{"formula": "IrNi5", "sg": "Amm2", "xc": "TPSS", "density of electronic states g(E) within roughly 0.4 eV on either side of the Fermi level [states/eV per atom]": 1.567, "spin polarization P close to the Fermi level [%]": -48.50, "largest single-site spin moment (m_max) [μ_B]": 0.775}